DFT results

With BLYP, we obtain for CrRh (No. 123) (remark: doubtful: it includes the strain energy of another functional's geometry) an enthalpy of formation of 0.01 eV/atom.
With DFT (LDA), we obtain for Co2BiO6 (P-31m) (remark: doubtful: it includes the strain energy of another functional's geometry) an enthalpy of formation of -1.35 eV/atom.